Computed values

At the r2SCAN ΔSCF on r2SCAN+rVV10 geometries level, an O atom (in O2; bonded to O, and to 2 Pd of the surface) of reacted O3 (split into O2 (on Pd) and O (on Pd)) on adsorbate-free Pd(111) (θ = 0.95 nm⁻²) (remark: other products may be lower) shows a core-level O 1s binding energy (from the Fermi level, calibrated to one measured line) of 531.03 eV.
At the r2SCAN ΔSCF on r2SCAN+rVV10 geometries level, a surface O atom (bonded to H and Zr, and to Zr of the adsorbate; 0.4 Å above the adsorbate-free surface's top heavy atom) beside the adsorbed product of the step O-H* + ZrBr4 → O-ZrBr3* + HBr on hydroxylated monoclinic ZrO2(-111) surface (4.5 bridging OH/nm²) (θ = 0.75 nm⁻²) (remark: its lab check passed, but had no case like this; the product may have lower forms) shows a core-level O 1s binding energy (from the vacuum level of the adsorbate-free surface, calibrated to one measured line) of 536.33 eV, a core-level O 1s binding-energy shift (relative to the substrate's own line) of 1.67 eV, an initial-state part of the O 1s shift (relative to the substrate's own line) of 0.79 eV and a final-state (screening) part of the O 1s shift (relative to the substrate's own line) of 0.88 eV.
At the HSE06 ΔSCF on r2SCAN+rVV10 geometries level, a surface O atom (bonded to 2 Hf, and to Al of the adsorbate; 0.2 Å below the adsorbate-free surface's top heavy atom) beside the adsorbed product of the step O-H* + AlMe2Cl → O-AlMeCl* + CH4 on hydroxylated monoclinic HfO2(001) surface (7.6 bridging OH/nm²) (θ = 0.95 nm⁻²) (remark: its lab check passed, but had no case like this; the product may have lower forms) shows a core-level O 1s binding energy (from the vacuum level of the adsorbate-free surface, calibrated to one measured line) of 535.71 eV and a core-level O 1s binding-energy shift (relative to the substrate's own line) of 0.40 eV.
At the PBEsol ΔSCF on r2SCAN+rVV10 geometries level, a surface O atom (bonded to 2 La, and to W of the adsorbate; 0.2 Å above the adsorbate-free surface's top heavy atom) beside the adsorbed product of the step O-H* + WF6 → O-WF5* + HF on hydroxylated hexagonal La2O3(0001) (10.0 OH/nm²) (θ = 0.83 nm⁻²) (remark: its lab check passed, but had no case like this; one of several forms of this termination; the surface is metastable, as it has a lower form; the product may have lower forms; a little less sure, as it converged slowly) shows a core-level O 1s binding energy (from the vacuum level of the adsorbate-free surface, calibrated to one measured line) of 534.02 eV.
According to PBEsol ΔSCF on r2SCAN+rVV10 geometries, an O atom (in C12H10Co2O6; bonded to C; 4.1 Å above the adsorbate-free surface's top heavy atom) of reacted dicobalt hexacarbonyl tert-butylacetylene (rearranged) on clean AlN(10-10) surface (θ = 0.59 nm⁻²) (remark: its lab check passed, but had no case like this; other products may be lower; less sure, as electrons probably drifted into a level that the hole pulls down) has a core-level O 1s binding energy (from the vacuum level of the adsorbate-free surface, calibrated to one measured line) of 538.80 eV.
According to LAK ΔSCF on r2SCAN geometries, an O atom (bonded to 1 Ti at 1.95 Å and 3 Hf at 2.03 to 2.70 Å; 2.8 Å from the defect's centre; 1.9 Å into the amorphous HfO2 from the electrode's outer plane) at interstitial N (0.3 Å outside the electrode's outer plane) in a stack of a-HfO2 between two Ti3AlC(001) contacts (remark: atoms' shifts narrowly missed their lab check; one small model of the interface; the stack's own moments are left out; the oxide's binding energies are probably too high) has a core-level O 1s binding energy (from the Fermi level, calibrated to one measured line) of 531.15 eV.
At the r2SCAN ΔSCF on r2SCAN+rVV10 geometries level, a surface O atom (bonded to Si, and to In of the adsorbate; level with the adsorbate-free surface's top heavy atom) beside the adsorbed product of the step O-H* + InMe3 → O-InMe2* + CH4 on Si0.5Ge0.5(100) surface with OH bound to the Si atom and H to the Ge atom of each dimer, on alternating sides of the row (θ = 0.82 nm⁻²) (remark: its lab check passed, but had no case like this; one random arrangement of the alloy; the product may have lower forms) shows a core-level O 1s binding energy (from the vacuum level of the adsorbate-free surface, calibrated to one measured line) of 534.29 eV.
At the HSE06 ΔSCF on r2SCAN+rVV10 geometries level, an O atom (in CH3O3S; bonded to S, and to Ti of the surface; one of 2 alike) of the adsorbed product of the step OH* + MeSO3H → O3SMe* + H2O on hydroxylated anatase TiO2(001), with 4.7 terminal OH per nm² (coverage 0.78 per nm²) (remark: its lab check passed, but had no case like this; the real surface's full reconstruction is left out; the product may have lower forms) shows a core-level O 1s binding energy (from the vacuum level of the adsorbate-free surface, calibrated to one measured line) of 537.92 eV and a core-level O 1s binding-energy shift (relative to the substrate's own line) of 2.16 eV.
At the PBEsol ΔSCF on r2SCAN+rVV10 geometries level, an O atom (bonded to C and In; accepting 2 H bonds from O) of intact adsorbed InMe2(OiPr) on α-cristobalite SiO2(101) surface with 4.9 single silanol groups per nm² (θ = 0.61 nm⁻²) (remark: its lab check passed, but had no case like this; at best metastable, as a reacted form is lower) shows a core-level O 1s binding energy (from the vacuum level of the adsorbate-free surface, calibrated to one measured line) of 536.73 eV and a core-level O 1s binding-energy shift (relative to the substrate's own line) of -1.21 eV.
At the PBEsol ΔSCF on r2SCAN+rVV10 geometries level, a surface O atom (bonded to H and In, and to Al of the adsorbate; 0.8 Å above the adsorbate-free surface's top heavy atom) beside the adsorbed product of the step O-H* + AlCl3 → O-AlCl2* + HCl on hydroxylated bixbyite In2O3(111) surface with 3.4 bridging OH groups per nm² (θ = 0.56 nm⁻²) (remark: its lab check passed, but had no case like this; the product may have lower forms) shows a core-level O 1s binding energy (from the vacuum level of the adsorbate-free surface, calibrated to one measured line) of 536.61 eV and a core-level O 1s binding-energy shift (relative to the substrate's own line) of 2.55 eV.
According to RPBE ΔSCF on r2SCAN+rVV10 geometries, a surface O atom (bonded to Ir, and to Ti of the adsorbate; 0.8 Å above the adsorbate-free surface's top heavy atom) beside intact adsorbed TiBr4 on Ir(111) with one fcc-bound O atom per four top-layer Ir atoms (2×2 periodicity) (θ = 0.98 nm⁻²) (remark: its lab check passed, but had no case like this; at best metastable, as a reacted form is lower; a bond of the surface opens) has a core-level O 1s binding energy (from the Fermi level, calibrated to one measured line) of 529.78 eV.
At the HSE06 ΔSCF on r2SCAN+rVV10 geometries level, a surface O atom (bonded to H and Zn, and to In of the adsorbate; donating an H bond to O; 0.6 Å above the adsorbate-free surface's top heavy atom) beside the adsorbed product of the step O-H* + In(NMe2)3 → O-In(NMe2)2* + HNMe2 on hydroxylated (0001) surface of wurtzite ZnO with 5.6 bridging OH groups per nm² (θ = 0.92 nm⁻²) (remark: its lab check passed, but had no case like this; the slab has an unscreened polarization field; the slab's own field lowers the top's lines by roughly 0.2 eV against the substrate's; the product may have lower forms) shows a core-level O 1s binding energy (from the vacuum level of the adsorbate-free surface, calibrated to one measured line) of 534.02 eV and a core-level O 1s binding-energy shift (relative to the substrate's own line) of 0.91 eV.
At the r2SCAN ΔSCF on r2SCAN+rVV10 geometries level, an O atom (bonded to C and Si, and to Ni of the surface) of intact adsorbed Si(OEt)4 on bare NiSi(010), in the setting Pnma, whose b is the shortest axis (coverage 0.44 per nm²) (remark: its lab check passed, but had no case like this; the thin slab distorts; the surface is metastable, as it has a lower form) shows a core-level O 1s binding energy (from the Fermi level, calibrated to one measured line) of 533.40 eV.
At the LAK ΔSCF on r2SCAN geometries level, an O atom (bonded to 2 Zr at 2.02 to 2.20 Å and 1 W at 2.09 Å; 2.4 Å from the defect's centre; 1.8 Å into the orthorhombic Hf0.5Zr0.5O2 from the electrode's outer plane that the polarization points towards) at F on O's site (2.4 Å into the orthorhombic Hf0.5Zr0.5O2 from the electrode's outer plane that the polarization points towards) in a stack of orthorhombic Hf0.5Zr0.5O2 between W(001) electrodes with 6.0 more O per nm² (remark: atoms' shifts narrowly missed their lab check; one small model of the interface; the stack has a lower, rebuilt form; the oxide's binding energies are probably too high) shows a core-level O 1s binding energy (from the Fermi level, calibrated to one measured line) of 530.21 eV.
According to HSE06 ΔSCF on r2SCAN+rVV10 geometries, a surface O atom (bonded to H and 3 Al; donating an H bond to O; 0.1 Å above the adsorbate-free surface's top heavy atom) beside reacted acetic acid (split into C2H3O2 (on Al) and H (on O)) on clean (1-102)-oriented α-Al2O3 surface (θ = 0.82 nm⁻²) (remark: other products may be lower) has a core-level O 1s binding energy (from the vacuum level of the adsorbate-free surface, calibrated to one measured line) of 538.05 eV and a core-level O 1s binding-energy shift (relative to the substrate's own line) of 2.14 eV.
According to PBEsol ΔSCF on r2SCAN+rVV10 geometries, an O atom (in ORu; bonded to Ru, and to 2 Ta of the surface) of reacted RuO4 (split into ORu (on Ta) and 3 × O (on Ta)) on adsorbate-free Ta(110) (θ = 0.81 nm⁻²) (remark: its lab check passed, but had no case like this; other products may be lower) has a core-level O 1s binding energy (from the Fermi level, calibrated to one measured line) of 530.78 eV.